4H-silicon carbide [P63mc, hexagonal], magnesium–phosphorus defect pair (Mg_{Si}–P_{C}), 4H polytype, charge 0, spin 1/2, on the quasi-cubic site of C and the quasi-cubic site of Si, about Cs symmetry, nucleus: C with 4 Si at 1.88 to 1.90 Å, 2.83 Å from the atom with the most spin, mean of 2 alike by HSE06 hybrid DFT → isotropic ¹³C hyperfine coupling a 12.2 MHz, axial ¹³C hyperfine coupling b (A∥ = a + 2b) 6.77 MHz, net spin on the atom (in its Voronoi cell) 0.059 electrons, net s spin on the atom (in its PAW sphere) 0.003 electrons, net p spin on the atom (in its PAW sphere) 0.036 electrons
hexagonal boron nitride, carbon–hydrogen defect pair (C_{B}–H_{i}), at the measured lattice, charge +1, spin 1/2, about C3v symmetry, nucleus: B with 3 N at 1.43 to 1.47 Å, 2.9 Å from the atom with the most spin, mean of 6 alike by DD-PBE0 on HSE06 geometries (remark: this charge is never the stable one) → isotropic ¹¹B hyperfine coupling a -6.33 MHz, axial ¹¹B hyperfine coupling b (A∥ = a + 2b) 1.01 MHz, quadrupole coupling eQVzz/h of ¹¹B 3.58 MHz, net spin on the atom (in its Voronoi cell) -0.001 electrons
β-gallium oxide, hafnium–magnesium defect pair (Hf_{Ga}–Mg_{Ga}), charge +1, spin 1/2, on the Ga site with 6 O at a mean 2.00 Å and the Ga site with 6 O at a mean 2.00 Å, about C1 symmetry, nucleus: Ga with 4 O at 1.81 to 1.92 Å, 1.92 Å from the atom with the most spin by HSE06 hybrid DFT → quadrupole coupling eQVzz/h of ⁶⁹Ga 34.2 MHz, field-gradient asymmetry η 0.24, net spin on the atom (in its Voronoi cell) -0.005 electrons, net s spin on the atom (in its PAW sphere) -0.004 electrons, net p spin on the atom (in its PAW sphere) -0.010 electrons, net d spin on the atom (in its PAW sphere) 0.005 electrons
W on Hf's site near the interface of amorphous HfO2 on monolayer WSe2, 3.4 Å into the amorphous HfO2 from interface 1, at a site bonded to 6 O by HSE06+D3(BJ) (remark: one site in one model; this method missed its lab check) → isotropic W-183 hyperfine coupling of the atom with the most spin (charge state +1) 29.6 MHz
transition state for diffusion of O into the Si/Ti-terminated C54-TiSi2(131) surface, axes a < b < c, the most weakly bound atom of an adsorbed layer of 9.5 O atoms/nm² (7 per cell), with the others left on the surface, between its most stable site up to 2.15 Å deep and that 2.15 to 4.3 Å deep by rev-vdW-DF2 → largest displacement of a host atom (in the cell, from all its O atoms together) 1.12 Å, strain energy of the host lattice (in the cell, from all its O atoms together) 3.72 eV
amorphous In-Ga-Zn oxide (In:Ga:Zn = 1:1:4), Zn atom (bonded to 4 O and 1 H; to 4 O without the defect; 1.71 Å from the defect) at an O vacancy with one H 3.0 Å away (charge -1; as H on metal; the missing O was bonded to 1 In and 2 Zn; the metals nearest to the vacant site are In at 1.5 Å, Zn at 1.7 Å, Zn at 2.6 Å, Ga at 3.1 Å and Zn at 3.1 Å) by LAK on r2SCAN geometries (remark: such values missed their lab check; a learned potential made the glass; metals trap two of the electrons, and in HSE06 such forms are almost never as stable as charge +1; the sign means little, as η is near 1) → quadrupole coupling C_Q of ⁶⁷Zn -11.7 MHz
Ru substituting for Ni at the coincidence interface of NiAl(110) with N-terminated wurtzite AlN(000-1), one solute atom per 0.93 nm², matched at 8:11 surface cells, rotated by 12.4°, AlN strained by 3.7% and -2.7% by r2SCAN meta-GGA (remark: not checked against measurements; an idealized interface, with no sites tried inside the AlN; the conductor would break within itself first) → free-surface segregation energy from a substitutional site in bulk NiAl (negative if bound) (solute on the NiAl fracture surface) -0.01 eV
free-standing HfO2 slab (parent phase: monoclinic P21/c, orientation: (-111), cation layers: 6), adsorbate 2 H2O on each face, 2 Y on Hf site(s) and 1 O vacancy per 44 Å² surface cell, dopants in the second cation layer from a face by PBEsol on r2SCAN+rVV10 geometries (remark: not checked against measurements) → solution energy (taking up bixbyite Y2O3 and giving off monoclinic HfO2) 0.558 eV per Y
aluminum nitride (AlN), silicon–vacancy defect pair (Si_{Al}–V_{N}), μ_tot(q = -1) = 1 μB, μ_tot(q = -2) = 0 μB, q = -2 in a metastable atomic configuration by HSE06 hybrid DFT (remark: one charge is never the lowest (negative U); such barriers missed their lab check, and real ones can be far lower) → classical capture barrier from the configuration-coordinate curves (electron capture at charge -1) 0.07 eV, Marcus capture barrier (electron capture at charge -1) 0.07 eV
clean TiN(100), surface Ti atom (bonded to 5 N, and to F and W of the adsorbate; 0.1 Å above the adsorbate-free surface's top heavy atom; one of 2 alike) beside the adsorbed product of the step WF5* → WF4* + F* (earlier: WF6 dissociates at its bond to F), θ = 0.86 nm⁻² by PBEsol ΔSCF on r2SCAN+rVV10 geometries (remark: its lab check passed, but had no case like this; its calibration, in a metal, may not carry over; the product may have lower forms) → core-level Ti 2p3/2 binding energy (from the Fermi level, calibrated to one measured line) 454.76 eV
IrAl [Pm-3m], Cu on Ir's site by optB86b-vdW on r2SCAN geometries (remark: not checked against measurements; may not be converged with the cell's size) → solution energy (against bulk Cu and bulk Ir) 1.18 eV
gallium nitride (GaN), indium–manganese defect pair (In_{Ga}–Mn_{Ga}), charge +1, spin 3/2, about C1 symmetry, nucleus: Ga with 4 N at 1.93 to 1.97 Å, 3.21 Å from the atom with the most spin by HSE06 hybrid DFT (remark: the isotropic part lacks core polarization) → isotropic ⁶⁹Ga hyperfine coupling a 24.8 MHz, axial ⁶⁹Ga hyperfine coupling b (A∥ = a + 2b) 1.82 MHz
a-In–Ga–Zn–O with cation ratio In:Ga:Zn = 1:3:6, O atom (bonded to 2 Ga and 1 Zn; 3.04 Å from the defect) (the higher in coupling of 2 such) at an O vacancy (charge 0; the missing O was bonded to 1 Ga and 3 Zn; nearest metals Zn at 1.5 Å, Ga at 1.6 Å, Zn at 2.0 Å, Zn at 2.7 Å and Zn at 3.5 Å) by LAK on r2SCAN geometries (remark: such values missed their lab check; a learned potential made the glass) → quadrupole coupling C_Q of ¹⁷O 5.82 MHz
a shorted capacitor of wurtzite ZnO (0001) between NiAl(110) electrodes, 8 cation planes thick, CsCl-type NiAl strained to fit the film, abrupt single-domain model by RPBE on r2SCAN+rVV10 geometries (remark: the same calculation in r2SCAN+rVV10 missed its lab check; carriers spilled into the film in r2SCAN+rVV10, so barriers and fields reflect a pinned band edge, not the interface; includes any change in the interface's bonding) → change in the electron barrier on polarization switching (pointing away from the electrode minus toward it) -0.98 eV
reaction 1/2 [ScBr3]2(g) + 5/2 SiH3CH3(g) → ScSi(s) + 3/2 SiBr2(g) + 5/2 H2(g) + 5/2 CH4(g) by optB88-vdW//rev-vdW-DF2 (remark: this method missed its lab check, putting depositions too far uphill) → electronic reaction energy 2.74 eV, reaction free energy with each gas at 1 bar (200 °C) 0.80 eV, reaction free energy with each gas at 1 bar (300 °C) 0.41 eV, reaction free energy with each gas at 1 bar (400 °C) 0.02 eV
CH2CHCH2-precovered Ru(0001) (2.9 CH2CHCH2 per nm²) with adsorbed HCOOH, surface cell area 1.02 nm² by rev-vdW-DF2 → net Bader charge on the adsorbate -0.14 e, work function change on adsorption -0.21 eV, highest harmonic wavenumber of the adsorbate 2975 cm-1
hydroxylated α-Al2O3(0001) surface with 15.3 bridging OH groups per nm², band of the skeletal bend at C bonded to three C and Ru (the lower in wavenumber of 2 such; one mode per cell) at the reacting site after the step Ru(dmbd)(CO)3 → Ru(dmbd)(CO)2* + CO (dmbd = 2,3-dimethylbutadiene), cell area 1.4 nm² by r2SCAN+rVV10 (remark: not checked against measurements; the product may have lower forms) → infrared intensity (per cell, field normal to the surface) 2.0 km/mol
clean (-111) surface of monoclinic HfO2, one impact of a neutral 50 eV Ar atom, incident at 75° from the normal, on a line that passes 0.52 Å from O at the top and 1.84 Å from Hf 0.9 Å below the top, slab at 0 K, depths below the host's highest atom, negative above it by r2SCAN molecular dynamics (remark: one trajectory, not a mean) → gain in potential energy (at 112.5 fs) 15.94 eV, gain in potential energy (at 152.7 fs) 13.65 eV, gain in potential energy (at 276.3 fs) 9.82 eV
the gas-phase protolysis IrF6 + CH3C(O)OH → Ir(CH3C(O)O)F5 + HF by transition-state theory with Eckart tunneling on r2SCAN-D4//ωB97X-D3(BJ) (remark: the same calculation in ωB97M-V missed its lab check on rates; strong spin-orbit coupling is left out) → log10 of the rate constant in cm³ molecule⁻¹ s⁻¹ (100 °C, high-pressure limit) -34.9, log10 of the rate constant in cm³ molecule⁻¹ s⁻¹ (200 °C, high-pressure limit) -30.2, log10 of the rate constant in cm³ molecule⁻¹ s⁻¹ (300 °C, high-pressure limit) -27.1, log10 of the rate constant in cm³ molecule⁻¹ s⁻¹ (400 °C, high-pressure limit) -24.9
a-In–Ga–Zn–O with cation ratio In:Ga:Zn = 5:1:6, O atom (bonded to 2 In and 2 Zn; 2.91 Å from the defect) at interstitial H (charge +1; as a hydroxyl; nearest metals Ga at 2.4 Å, In at 2.6 Å, Zn at 2.9 Å, In at 3.1 Å and In at 3.2 Å) by LAK on r2SCAN geometries (remark: such values missed their lab check; a learned potential made the glass) → quadrupole coupling C_Q of ¹⁷O 3.64 MHz
diamond cubic Si [Fd-3m], B on Si's site next to Pt on Si's site, net spin 0 μB at charge +1 and 1 μB at charge 0 by HISS + one-dimensional multiphonon theory with HSE06 coupling (remark: other routes probably dominate; such values missed their lab check badly, and real capture can be far faster) → direct multiphonon capture cross-section at 300 K (hole capture at charge 0) 5.7e-17 cm²
N-on-O substitutional defect near the amorphous SiO2/amorphous InGaZnO4 heterointerface, layer: amorphous InGaZnO4, distance from interface 1: 2.5 Å, bonded atoms: 1 Ga + 1 In + 1 Zn by HSE06 hybrid DFT (remark: one site in one model; a metastable level; the glass itself may hold the carrier; a nearby site is lower; a lower state of another sort isn't counted; includes a wider rearrangement of the stack; not converged with the cell's size; an unsure charge correction; this method missed its lab check; includes rebonding) → mass-weighted displacement ΔQ between the charge states (+4/+3) 27.8 amu^½ Å
TMS-functionalized α-cristobalite SiO2(101) with 2.4 O-TMS and 2.4 OH per nm², C atom (in a molecule with no bond to the surface; bonded to 3 H and N; one of 6 alike) of intact adsorbed ZrCp(NMe2)3, θ = 0.61 nm⁻² by HSE06 ΔSCF on r2SCAN+rVV10 geometries (remark: not checked against measurements; one of several forms of this termination) → core-level C 1s binding-energy shift (relative to C bonded to 3 H and N in gaseous ZrCp(NMe2)3) -0.82 eV
hexagonal La2O3(0001) dosed from the pristine state to 1.7 adsorbed HF per nm², 1.20 nm² surface cell by rev-vdW-DF2//r2SCAN+rVV10 (remark: a rebuilt layer, which a real surface needn't reach) → shift of the vacuum level from the unmodified surface (against the potential deep in the slab) -0.09 eV